Computed values

formula & symmetry & method & remark & bulk modulus [GPa] \\
\hline
CoCuGa$_{2}$ & I$\bar{4}$m2, No. 119 & MACE-MPA-0 (machine-learned potential) & - & 133 \\
SrLuAgSe$_{3}$ & Cmcm, No. 63 & PBEsol & - & 52 \\
CaMgC$_{3}$ & Pmn2$_{1}$, No. 31 & PBEsol & - & 75 \\
ordered NaTlSe$_{2.5}$S$_{0.5}$ & Cm, No. 8 & r2SCAN & doubtful: it relaxed to a cell whose proportions differ from the given one's by over 8% & 19 \\